Computed values

[rVV10] Zr4P2SeS3 (Pm): N(E) within ~0.4 eV of EF = 0.345 states/eV per atom, Hill-averaged shear modulus GH = 29.60 GPa, E_VRH = 74.62 GPa, frequency of the highest optical mode at Γ in the computed cell = 367.3 cm-1, E_mix (ref. Zr2PS2 and Zr2PSe2, both R-3m) = 0.932 meV per atom, Poisson's ratio (Hill) = 0.261
[DFT (PBEsol)] Ta4Nb4CoRu (Cmmm, orthorhombic) (remark: doubtful: it relaxed to a cell whose proportions differ from the given one's by over 8%): N(E) within ~0.4 eV of EF = 0.759 states/eV per atom, spin polarization ratio near the Fermi energy = -0.65 %, Hill-averaged shear modulus GH = 64.58 GPa, E_VRH = 176.2 GPa, frequency of the highest optical mode at Γ in the computed cell = 251.3 cm-1, maximum spin magnetic moment on a single atom = 0.430 μ_B
[BLYP] Ni3PdAg (C2/c, monoclinic): N(E) within ~0.4 eV of EF = 1.420 states/eV per atom, spin polarization ratio near the Fermi energy = -56.69 %, maximum spin magnetic moment on a single atom = 0.644 μ_B
[DFT (r2SCAN)] PtAuCuIn (F222, orthorhombic): N(E) within ~0.4 eV of EF = 0.309 states/eV per atom
[r2SCAN-L] Mg2NbAu3 (P4/mmm, tetragonal): N(E) within ~0.4 eV of EF = 0.465 states/eV per atom
[optB88-vdW] Ca3LaFe4C4 (I4mm, tetragonal): N(E) within ~0.4 eV of EF = 0.768 states/eV per atom
[DFT (r2SCAN)] CoGe2 (Fm-3m, cubic) (remark: doubtful): N(E) within ~0.4 eV of EF = 0.477 states/eV per atom
[PBEsol+SOC] AlB2-type MnB2 (P6/mmm): N(E) within ~0.4 eV of EF = 0.268 states/eV per atom, maximum spin magnetic moment on a single atom = 2.378 μ_B, maximum magnitude of the site-projected orbital moment = 0.003 μ_B [measured: ordered moment = 2.6 μB (for Mn, 77 K)]
[hybrid DFT (HSE06)] WV2C2Si (P63/mmc, hexagonal), in the unit cell of WTi2C2Si: N(E) within ~0.4 eV of EF = 0.642 states/eV per atom
[DFT (LDA)] Ca3W2N6 (I4/mmm), -3.6% biaxial strain in the (001) plane: N(E) within ~0.4 eV of EF = 0.108 states/eV per atom
[DFT (LDA)] ordered Mg0.5Zn0.5 (Cmmm, orthorhombic): N(E) within ~0.4 eV of EF = 0.316 states/eV per atom, Drude plasma energy ħω_p averaged over directions = 7.980 eV, direction-averaged ρλ = 9.207 10⁻¹⁶ Ω m²
[DFT (LDA)] HfZr4WN6 (P3m1, trigonal): N(E) within ~0.4 eV of EF = 0.347 states/eV per atom
[DFT (r2SCAN)] Sc6CoRu3Ni2 (I4mm) (remark: doubtful: a missing or small moment may come from starting with too little spin, or none): N(E) within ~0.4 eV of EF = 0.417 states/eV per atom, frequency of the highest optical mode at Γ in the computed cell = 311.4 cm-1, E_mix (ref. Sc3Ru2Ni and Sc3Co2Ni, both P4/mmm) = 7.690 meV per atom
[AM05] TiV2Mn (Immm): N(E) within ~0.4 eV of EF = 1.048 states/eV per atom
[DFT (r2SCAN)] FeIr5 (Cmmm), -1.2% uniaxial strain along [100]: N(E) within ~0.4 eV of EF = 0.908 states/eV per atom, frequency of the highest optical mode at Γ in the computed cell = 215.6 cm-1, maximum spin magnetic moment on a single atom = 3.232 μ_B, energy difference ΔE with respect to the unstrained lattice = 2.389 meV per atom, σ (uniaxial, tension positive) = -4.419 GPa
[MVS] Zn4TeSeCl4 (C2/m): N(E) within ~0.4 eV of EF = 0.052 states/eV per atom